DFT results

Mg₂Hf₃Ag₂ (Cmmm) / r2SCAN / Hf 5d electron count per atom (filled states): 3.1 / barycentre of the filled part of the Hf 5d band referenced to the Fermi energy: -1.60 eV / Ag 4d electron count per atom (filled states): 9.8 / barycentre of the filled part of the Ag 4d band referenced to the Fermi energy: -5.56 eV
Nd₂W₃O₁₂ (C2/c) / r2SCAN / single-crystal elastic constant C46: -4.2 GPa
Cr₃NiAs₄ (P2/m) / r2SCAN / spontaneous magnetization: 0.39 T / spin polarization at the Fermi level: 45 %
Ta2MoSe4S2 (P3m1) / r2SCAN+rVV10 / DOS(EF) (with SOC): 0.32 per eV per atom
MgCuAu₄Zn₂ (R3̄m) / r2SCAN / real part of the dielectric function at 633 nm: -15 / imaginary part of the dielectric function at 633 nm: 8.7
C₁₁H₁₂N₄O (C2/c) / r2SCAN+rVV10 / DOS effective mass md* of the conduction band: 7.5 m_e / conduction-band effective DOS at 300 K: 5.2e+20 cm⁻³ / ΔE to next CB: 0.00 eV / hole effective mass mh*: 10 m_e / density of states effective mass of holes: 12 m_e / effective valence band density of states (300 K): 9.9e+20 cm⁻³
rhombohedral BaCeO₃ / r2SCAN + spin-orbit coupling / spin-orbit split-off energy: 0.49 eV / energy separation of the spin-split valence bands: 0.00 meV / spin-splitting coefficient αVB: 0.00 eV Å / spin-splitting energy ΔE (CB): 0.00 meV / linear spin-splitting coefficient of the conduction band: 0.00 eV Å
ordered AuSn₀.₅Ge₀.₅ (R3̄m) / r2SCAN / real part of the dielectric function at 633 nm: -25 / imaginary part of the dielectric function at 633 nm: 21
Ti₆Pt₇Ga₁₆ (Fm3̄m) / r2SCAN / interband imaginary permittivity ε″ at 3 eV: 17 / interband imaginary permittivity ε″ at 5 eV: 11
IrPt₂Ag (R3̄m) / r2SCAN / volume-normalised absorption cross-section of a small spherical particle in water over 400–700 nm: 13 μm²/μm³ / volume-normalised absorption cross-section of a small spherical particle in water over 700–1350 nm: 2.1 μm²/μm³
ThRu₃B₂ (P6/mmm) / r2SCAN / real part of the dielectric function at 633 nm: 8.9 / imaginary part of the dielectric function at 633 nm: 19
La₃Rh₇P₂ (Cmmm) / r2SCAN / P 3p electron count per atom (filled states): 3.4 / barycentre of the filled part of the P 3p band referenced to the Fermi energy: -4.92 eV
PdPt₃Te₈ (C2/m) / r2SCAN+rVV10 / volume-normalised absorption cross-section of a small spherical particle in water over 400–700 nm: 15 μm²/μm³ / volume-normalised absorption cross-section of a small spherical particle in water over 700–1350 nm: 3.9 μm²/μm³
KU(BO₃)₂ (R3̄) / r2SCAN+U / electron band mass: 1.70 m_e
Zr₄C₂S (R3̄m) / r2SCAN / bulk modulus: 144 GPa
RbNa2PuBr6 (R3) / HSE06 / calculated VBM–CBM gap: 3.52 eV
K₂Zn₅P₄ (Cmcm) / r2SCAN / electron effective mass along a: 0.20 m_e / me* along c: 0.26 m_e / electron m* (∥ b): 0.30 m_e
MnCrTi(PO₄)₃ (R3c) / r2SCAN+U shifted to the HSE06 gap / refractive index n (λ → ∞): 1.78 / high-frequency relative permittivity: 3.19 / n(589 nm): 1.82 / birefringence in the long-wavelength limit: 0.040 / double refraction for 589 nm light: 0.044 / Vd: 28
SrMgPt₂Ga (I4̄m2) / r2SCAN / (ρλ)_max (worst transport axis): 15.1 ×10⁻¹⁶ Ω m²
LaMn₆Sn₄Ge₂ (P6/mmm) / r2SCAN / formation energy per atom: -0.23 eV atom⁻¹
Tl₂Ni₂TeO₆ (C2/m) / r2SCAN+U / me* at 14° from the (100) plane normal: 0.52 m_e / electron m* (∥ b): 0.59 m_e / effective electron mass at 14° to the c direction: 0.93 m_e
Rb₂K₄Zn₂O₅ (C2/m) / r2SCAN / DOS effective mass md* of the conduction band: 0.44 m_e / conduction-band effective DOS at 300 K: 7.3e+18 cm⁻³ / ΔE to next CB: 1.72 eV / hole effective mass mh*: 7.7 m_e / density of states effective mass of holes: 14 m_e / effective valence band density of states (300 K): 1.4e+21 cm⁻³
olivine LiFePO₄ / r2SCAN+U shifted to the HSE06 gap / real part of the refractive index for E ∥ a at 589 nm: 1.68 / index of refraction for b-polarized light (589 nm): 1.74 / RI at 589 nm (along c): 1.75; vs experiment: refractive index = 1.702 (triphylite, at 589 nm, greatest principal value)
Cr₂NiRh₆ (C2/m) / r2SCAN / Ni quadrupolar coupling constant CQ (absolute value): 6.77 MHz / highest nuclear quadrupole resonance frequency of nickel: 3.47 MHz
Dion–Jacobson RbNdTa₂O₇ (P4/mmm) / r2SCAN shifted to the HSE06 gap / refractive index at 589 nm (E ⊥ c): 1.96 / RI at 589 nm (along c): 2.00
Sr2Pd4CuP3 (P-4m2) / r2SCAN (remark: metallic, and in good metals electrons carry most of the heat) / ratio of bulk modulus to shear modulus: 3.29 / speed of longitudinal sound waves: 4.65 km/s / transverse acoustic velocity: 2.16 km/s / average sound velocity: 2.44 km/s / Debye temperature: 277 K / lower limit of lattice thermal conductivity: 0.73 W/mK
Zr₄Rh₃Ge (Pm) / r2SCAN / formation energy per atom: -0.82 eV atom⁻¹
LiLaP₄O₁₂ (C2/c) / r2SCAN / Vzz(Li): -0.101 ×10²¹ V/m² / ηQ(Li): 0.33 / Li quadrupolar coupling constant CQ (absolute value): 0.098 MHz / highest nuclear quadrupole resonance frequency of lithium: 0.050 MHz / Vzz(La): -6.32 ×10²¹ V/m² / ηQ(La): 0.35
CrRuRh₆ (P4/mmm) / r2SCAN / total magnetic moment per atom: 0.00 μB per atom
Sc3CSeF (P21/m) / r2SCAN / formation energy per atom: -1.84 eV atom⁻¹
zircon-type YbVO₄ / r2SCAN / single-crystal elastic constant C11: 268 GPa / single-crystal elastic constant C12: 50.7 GPa / single-crystal elastic constant C13: 91.1 GPa / single-crystal elastic constant C33: 323 GPa / single-crystal elastic constant C44: 49.0 GPa / single-crystal elastic constant C66: 17.7 GPa
Pd₄Pt₄Al (I4/mmm) / r2SCAN / interband imaginary permittivity ε″ at 0.5 eV: 106 / interband imaginary permittivity ε″ at 0.75 eV: 61 / interband imaginary permittivity ε″ at 1 eV: 43 / interband imaginary permittivity ε″ at 1.25 eV: 31 / interband imaginary permittivity ε″ at 1.5 eV: 27 / interband imaginary permittivity ε″ at 2 eV: 20